Within OFR2, Sn2AsTe [R-3m] is found to have an average DOS within approximately ±0.2 eV of the Fermi level of 0.579 states/eV per atom and a mean Fermi velocity ⟨vF⟩ of 6.817 10⁵ m/s.
A neutral Zr-on-Nb antisite in NbTi2Zr2N5 [R3m, rhombohedral] (relative to the pure elements, supercell of 40 atoms) was studied in r2SCAN+SOC (remark: doubtful: the cells may differ in a second way, such as a distortion that only some of them made, so their differences needn't come from the stated change), where its formation energy equals -1.64 eV.